Simulation summary

Q: What does r2SCAN with HSE06 band edges give for a Ni interstitial in tetragonal hafnium silicate (space group I41/amd, #141) (with the pure elements as reservoirs) (remark: a lower state may be missing; not checked against measurements)?
A: The defect formation enthalpy with the Fermi energy at midgap is 3.53 eV and the q minimizing the formation energy E_f(q) at EF = Eg/2 above the VBM is 1 e.

Task: estimate the r2SCAN with HSE06 band edges result for substitutional Fe on the Ti site in rutile titanium dioxide (space group P42/mnm, #136) (with the pure elements as reservoirs) (remark: not checked against measurements).
Answer: defect formation enthalpy with the Fermi energy at midgap 5.65 eV and q minimizing the formation energy E_f(q) at EF = Eg/2 above the VBM -1 e

Q: What does HSE06 give for an Ar interstitial in 2H-molybdenum diselenide (with the pure elements as reservoirs) (remark: a lower state may be missing; not checked against measurements)?
A: The defect formation enthalpy with the Fermi energy at midgap is 3.71 eV, the q minimizing the formation energy E_f(q) at EF = Eg/2 above the VBM is 0.00 e and the formation energy at the VBM for charge state 0 is 3.71 eV.

Q: What does HSE06 give for substitutional Ru on the La site in rhombohedral lanthanum aluminate (space group R-3c, #167) (with the pure elements as reservoirs) (remark: a hybrid suits this metal reservoir poorly; not checked against measurements)?
A: The defect formation enthalpy with the Fermi energy at midgap is 9.43 eV, the q minimizing the formation energy E_f(q) at EF = Eg/2 above the VBM is -1 e, the formation energy at the VBM for charge state +3 is 5.80 eV, the formation energy at the VBM for charge state +1 is 7.69 eV, the formation energy at the VBM for charge state 0 is 9.48 eV and the formation energy at the VBM for charge state -1 is 12.17 eV.

Task: estimate the HSE06 result for substitutional Nb on the As site in monoclinic arsenic triselenide (on the 4e site with 3 Se neighbours at a mean 2.43 Å, with the pure elements as reservoirs) (remark: a hybrid suits this metal reservoir poorly; not checked against measurements).
Answer: defect formation enthalpy with the Fermi energy at midgap -0.26 eV, q minimizing the formation energy E_f(q) at EF = Eg/2 above the VBM 0.00 e, formation energy at the VBM for charge state +2 -1.55 eV, formation energy at the VBM for charge state +1 -1.14 eV, formation energy at the VBM for charge state 0 -0.26 eV and formation energy at the VBM for charge state -1 1.17 eV

Task: estimate the r2SCAN with HSE06 band edges result for a Co interstitial in rhombohedral barium titanate (in the growth that favours it most, with chemical potentials relative to the elements of 0 eV for Co) (remark: a lower state may be missing; not checked against measurements).
Answer: defect formation enthalpy with the Fermi energy at midgap 2.00 eV

Task: estimate the rev-vdW-DF2 with HSE06 band edges result for substitutional Ca on the Bi site in monoclinic BiSbTe3 (space group P2/m, #10) (an ordered alloy, with the pure elements as reservoirs) (remark: an unsure finite-size correction; not checked against measurements).
Answer: defect formation enthalpy with the Fermi energy at midgap -2.60 eV and q minimizing the formation energy E_f(q) at EF = Eg/2 above the VBM -1 e

Task: estimate the r2SCAN+rVV10 with HSE06 band edges result for Ni on Ge's site in Ge4SeS3 (space group P-1) (an ordered alloy, on the 2i site with 3 S neighbours at a mean 2.44 Å, with the pure elements as reservoirs) (remark: not checked against measurements).
Answer: defect formation enthalpy with the Fermi energy at midgap 0.30 eV and q minimizing the formation energy E_f(q) at EF = Eg/2 above the VBM -1 e